Calculated properties

When trigonal Ca3Ga3Si2SbO14 in P321, trigonal (+3% (0001) biaxial strain) is calculated with PBEsol, the calculated minimum direct band gap is 3.537 eV.